compound & symmetry & case & theory & remark & result \\
\hline
MgCdHgS3 & Imm2 & - & MS-PBEl & - & electron effective mass 0.17 m_e \\
La$_{2}$AgCu & Pmn2$_{1}$, orthorhombic & (100) facet, 7.0 Å film & r²SCAN+SOC & - & electronic density of states near the Fermi level (within about 0.2 eV) 0.990 states/eV per atom \\
Ta5W3 & R32 & - & GGA-PBEsol & - & V/N 17.2 A^3/atom \\
half-Heusler HfRhAs & - & (110) facet, 6.4 Å film & GAM & - & γ$_{surf}$ 1.43 J/m² \\
CaMgSc$_{2}$Zn$_{4}$ & R$\bar{3}$m, rhombohedral & - & SevenNet-0 (machine-learned potential) & without LO-TO splitting & highest phonon wavenumber at q = 0 (without LO–TO splitting) 210 1/cm \\
MgZrN$_{2}$ & - & (001) thin film, about 11 Å thick ({11-20} on the underlying hexagonal axes), with Ca for the outermost Mg & GGA-PBEsol & - & calculated E$_{g}$^dir 1.416 eV \\
layered perovskite Sr2RuO4 & I4/mmm & (100) surface, 9.6 Å film & GGA-PBEsol & - & work function Φ 3.20 eV \\
Mn$_{3}$Rh & Pm$\bar{3}$m, cubic & (111) facet, 8.2 Å film & HSE06 hybrid DFT & - & calculated E$_{gap}$ 0.00 eV \\
Zr2AuC & Cmcm & - & HSE06 hybrid DFT & doubtful: it includes the strain energy of another functional's geometry & formation energy per atom -0.84 eV/atom \\
Pb$_{4}$SnSSe$_{4}$ & C2/m, monoclinic & (010) facet, 4.3 Å film & HSE06 hybrid DFT & - & ionisation energy 5.01 eV \\
Mg$_{2}$ZnN$_{2}$ & C2/m, monoclinic & - & r2SCAN meta-GGA & doubtful & orientationally averaged effective hole mass (harmonic average) 1.592 m_e \\
CuAuO$_{2}$ & I4$_{1}$22, tetragonal & Pb dopant on an Au site, 1 in 8 & r²SCAN+SOC & - & electronic density of states near the Fermi level (within about 0.4 eV) 0.422 states/eV per atom \\
SrPb$_{2}$Te$_{2}$Se & C2/m, monoclinic & - & MACE-MPA-0 (machine-learned potential) & - & v$_{t}$ (polycrystal) 1.785 km s⁻¹; θ$_{D}$ from the mean sound velocity 181.5 K \\
CaTaAs$_{2}$ & R$\bar{3}$m, rhombohedral & - & HSE12s & - & electronic density of states near the Fermi level (within about 0.4 eV) 0.385 states/eV per atom \\
Y$_{3}$NiSn$_{5}$ & P31m, trigonal & Bi dopant on a Sn site (9-fold site), 1 in 15 & v2-sregTM & - & electronic density of states near the Fermi level (within about 0.4 eV) 0.598 states/eV per atom \\
TaRh & P2/m, monoclinic & (001) facet, 4.5 Å film & TM & - & work function Φ 4.72 eV \\
D022 VAl$_{3}$ & - & Sb dopant on an Al site (site 2 of 2), 1 in 27 & GGA-PBEsol & - & cell length a 3.764 Å; lattice constant c 8.254 Å; average distance from the dopant site to its 12 nearest neighbors 2.806 Å; change in average atomic volume 1.458 % \\
In$_{3}$Ga$_{2}$Al$_{2}$As$_{7}$ & P1, triclinic & neutral As antisite on the Al site (site 1 of 2), 28-atom cell, from the pure elements & GGA-PBEsol & - & E$_{form}$ 2.14 eV \\
elpasolite K$_{2}$LiAlH$_{6}$ & - & neutral K vacancy, 40-atom cell, from the pure elements & HSE06 hybrid DFT & doubtful: it includes the strain energy of another functional's geometry & E$_{form}$ 3.76 eV \\
AuGa & - & (10$\bar{1}$0) thin film, about 10 Å thick, with Si for the outermost Ga & DFT-LDA & doubtful & electronic density of states near the Fermi level (within about 0.2 eV) 0.345 states/eV per atom \\
Pd$_{7}$Ag$_{2}$ & - & (10$\bar{1}$1) thin film, about 11 Å thick ({311} on the underlying cubic axes), with Cd for the outermost Ag & HSE06 hybrid DFT & - & electronic density of states near the Fermi level (within about 0.2 eV) 0.784 states/eV per atom \\
GaAl$_{4}$As$_{2}$Sb$_{3}$ & I$\bar{4}$m2, tetragonal & - & HSE06 hybrid DFT & - & calculated E$_{g}$^dir 1.593 eV \\
Ga2GeO5 & Pnnm & - & HSE06+BSE & - & optical reflectivity at a wavelength of 589 nm 9.414 %; index of refraction at 589 nm 1.885 \\
Y3Sb2S & P-3m1 & - & DFT-LDA & - & electronic density of states near the Fermi level (within about 0.4 eV) 0.305 states/eV per atom \\